DFT results

## perovskite-phase BaZrO3 with 1 zirconium substituted for barium and 1 barium vacancy for every 8 formula units, lowest-energy ordering among those sampled, stress-free, SG Pmm2, pseudocubic lattice parameters ordered a ≤ b ≤ c
PBEsol results
remark: not checked against measurements; the cell is polar, so this may be a frozen ferroelectric's response; includes local shifts around the defects
point-charge polarization with formal ionic charges: 23.5 μC cm⁻²

## anatase TiO2 co-doped with 1 Sc and 1 P on Ti sites per 16 formula units, most stable arrangement identified, P1 cell fully relaxed at 0 GPa, ideal anatase axis convention with a ≤ b
LDA results
remark: not checked against measurements; the cell is polar, so this may be a frozen ferroelectric's response; includes local shifts around the defects
point-charge polarization with formal ionic charges: 8.3 μC cm⁻²

## perovskite SrTiO3 with 6 Sr replaced by Ca and 6 Ti by Hf in a supercell of 8 formula units, single quasirandom supercell with P1 symmetry at zero stress, pseudocubic axes a, b, c from shortest to longest
r2SCAN+rVV10 results
remark: not checked against measurements; the perovskite cell's tilts and polarity may come from its cation order; the cell is polar, so this may be a frozen ferroelectric's response; omits the quantum motion that keeps real SrTiO3 non-polar; includes local shifts around the defects
point-charge polarization with formal ionic charges: 7.9 μC cm⁻²

## RP-phase Ba4Ti3O10, (001) film, 0% biaxial strain, Fmm2, axes of the ideal Ruddlesden-Popper cell with a ≤ b
LDA results
remark: not checked against measurements; the cell is polar, so this may be a frozen ferroelectric's response
point-charge polarization with formal ionic charges: 9.5 μC cm⁻²

## rutile TiO2 with 2 Al for Ti and 1 O vacancy in 8 formula units, lowest arrangement found, (110) film strained 50% of the way to the lattice of IrO2, space group Cm, the ideal rutile cell's axes a ≤ b
r2SCAN+rVV10 results
remark: not checked against measurements; the film keeps a shear from its dopants' order; undoped rutile TiO2 comes out much too soft; includes local shifts around the defects
point-charge polarization with formal ionic charges: 14.9 μC cm⁻²

## rutile TiO2 with 1 Y for Ti and 1 P for Ti in 16 formula units, lowest arrangement found, stress-free, space group P1, the ideal rutile cell's axes a ≤ b
r2SCAN+rVV10 results
remark: not checked against measurements; the rutile cell can't hold a distortion that may lower it; the cell is polar, so this may be a frozen ferroelectric's response; undoped rutile TiO2 comes out much too soft; includes local shifts around the defects
point-charge polarization with formal ionic charges: 10.6 μC cm⁻²

## (111)-oriented BaTiO3/BaSnO3 perovskite superlattice, 3/1 periodicity in cation planes, stress-free cell, space group C2, pseudocubic frame with a ≤ b ≤ c
PBEsol results
remark: not checked against measurements; functionals disagree on whether it's polar; the cell is polar, so this may be a frozen ferroelectric's response
point-charge polarization with formal ionic charges: 9.8 μC cm⁻²

## perovskite (KTaO3)_8 containing 6 substitutional Nb at Ta positions, single SQS, zero stress, space group Cm, pseudocubic a ≤ b ≤ c
PBEsol results
remark: not checked against measurements; the cell is polar, so this may be a frozen ferroelectric's response; one mode may be slightly unstable; the soft mode is very sensitive to the pseudopotentials; includes local shifts around the defects
point-charge polarization with formal ionic charges: 20.3 μC cm⁻²